Calculated properties

crystal	space group	case	theory	remark	calculated energy band gap [eV]
Cs2SCl4Br2	I4/mmm	(101) surface, 11.9 Å film	WC	-	2.28
(10-10) hexagonal Al3 Mn1 Si2 Zr3 surface	P-62m	thickness t = 22.7 Å	r²SCAN	-	0.00
B2 C1 Rh2 Y1	-	(100) thin film, roughly 8 Å in thickness, outermost Rh sites occupied by Cu	HSE06	-	0.00
(001) LiScSi2O6 clinopyroxene surface	C2/c	thickness t = 5.0 Å	r²SCAN	-	3.60
monoclinic Lu1 S2 Te1 Y1	C2	-	HSE06	-	2.55
(100) tetragonal Ni1 Pt2 W1 surface	I4/mmm	thickness t = 9.5 Å	MGGAC	-	0.00
(010) orthorhombic Ge1 Hf1 O4 surface	P21212	thickness t = 10.0 Å	HSE06	-	4.70
TiNb5Ta2C6	Amm2	-	HSE06	-	0.00
(11-20) trigonal Ag1 Ga1 Zn1 surface	P3m1	thickness t = 8.8 Å	LDA	-	0.00
monoclinic C4 Hf6 N1 Zr2	C2/m	-	HISS	-	0.00
(100) tetragonal P2 Sc1 Ti2 Zr1 surface	I4mm	thickness t = 3.7 Å	N12	-	0.00
(010) orthorhombic Cd3 S2 Te1 surface	Imm2	thickness t = 19.3 Å	HSE06	-	1.61
tetragonal Cu1 O4 S1	P-42c	-	HSE06	doubtful	2.44
(001) tetragonal Au2 Nb2 V1 surface	I4/mmm	thickness t = 7.6 Å	HSE06	-	0.00
VMoSi	-	(10-10) film, about 12 Å thick (on the ordered crystal's own axes), with Hf for the outermost V	HSE12	-	0.00
orthorhombic Ga2 In2 Pd1 Sr1	Cmc21	-	HSE06	-	0.00